| Compound | Symmetry | System | Theory | Remark | Result |
|---|---|---|---|---|---|
| Cu | Fm-3m | cleavage through a sheet of Ag on Cu sites in the (100) plane, 3.92 Ag per nm² or 1 per 4 primitive cells of the plane, neutral cell, cut between atomic planes 1.79 Å apart | r2SCAN+rVV10 on r2SCAN geometries | not checked against measurements | change in rigid work of separation per Ag atom relative to the pure crystal -0.52 eV; rigid-block cohesive strength estimated at the separation of maximum traction in r2SCAN 23.2 GPa; relative shift of the maximum traction from the pure-crystal value, estimated at the opening of maximum traction in r2SCAN -8.0 % |
| Ir | Fm-3m, #225 | cleavage along a (111) plane doped with Ag at Ir sites, 3.91 Ag per nm² or 1 per 4 primitive cells of the plane, neutral cell, cut between atomic planes 2.22 Å apart | DFT (r2SCAN) | not checked against measurements | change in rigid work of separation per Ag atom relative to the pure crystal -0.82 eV; σ_max of the rigid traction–separation curve 36.9 GPa; peak traction change Δσ_max/σ_max,0 relative to the pure crystal -13.0 % |